DFT results

When NbTaGa$_{2}$Ba$_{2}$O$_{10}$ (P$\bar{1}$, No. 2) (-1.2% (001) biaxial strain) is calculated with hybrid DFT (HSE06), the calculated band-gap energy is 4.72 eV.
We ran N12-SX on Si5C (I-4m2) (+2.25% biaxial strain in the (001) plane) (remark: doubtful) and found that its calculated band-gap energy is 0.23 eV.
When La$_{2}$O$_{2}$Se (I4/mmm, No. 139) (+1% (001) biaxial strain, out-of-plane dimension fixed) is calculated with DD-RSH-CAM, the calculated band-gap energy is 3.79 eV.
We ran hybrid DFT (HSE06) on AlZr$_{2}$Sc (I$\bar{4}$m2, No. 119) and found that its calculated band-gap energy is 0.00 eV.
When Y2Co3Ge (R-3m) is calculated with DFT (r2SCAN), the calculated band-gap energy is 0.00 eV.
We ran TPSSh on Mg3CdZn2O6 (P3m1) and found that its calculated band-gap energy is 1.42 eV.
We ran LDA+SOC on TiPd2 (I4/mmm) (-3% uniaxial strain along [001]) and found that its calculated band-gap energy is 0.00 eV.
When CdMg$_{2}$Te$_{3}$ (Cmc2$_{1}$, No. 36) is calculated with r2SCAN+D3(BJ)-ATM, the calculated band-gap energy is 2.53 eV.
We ran PBEsol+SOC on Cd$_{3}$HgSeTe$_{3}$ (P3m1, No. 156) and found that its calculated band-gap energy is 0.00 eV.
When zinc-blende GaSb (F$\bar{4}$3m, No. 216) (+0.8% (111) biaxial strain) is calculated with DFT (r2SCAN), the calculated band-gap energy is 0.27 eV. Experimentally, unstrained GaSb (ZnS type, F-43m) has a band gap of 0.7 eV (298 K).
When InRuBa$_{2}$O$_{6}$ (Fm$\bar{3}$m, No. 225) (+1% (111) biaxial strain) is calculated with B1WC (remark: not the ground state), the calculated band-gap energy is 2.07 eV.
When CoLi$_{2}$Sr$_{2}$O$_{2}$S$_{2}$ (I4/mmm, No. 139) is calculated with DFT (PBEsol), the calculated band-gap energy is 0.00 eV.
When Ga$_{2}$O$_{3}$ (R$\bar{3}$, No. 148) is calculated with GLLB-SC, the calculated band-gap energy is 5.01 eV. Experimentally, Ga2O3 (γ, defect spinel) has a band gap of 5.0 eV.
We ran rev-vdW-DF2 on tetragonal HfO$_{2}$ and found that its calculated band-gap energy is 4.62 eV. Measurements on HfO2 (phase not stated) find a band gap of 5.6 eV (approximate, gate dielectric).
When LaCu3 (R-3m) (on the lattice of SrCu3) is calculated with r2SCAN+SOC, the calculated band-gap energy is 0.00 eV.
When TaRu5 (P4/mmm) is calculated with r2SCAN+SOC, the calculated band-gap energy is 0.00 eV.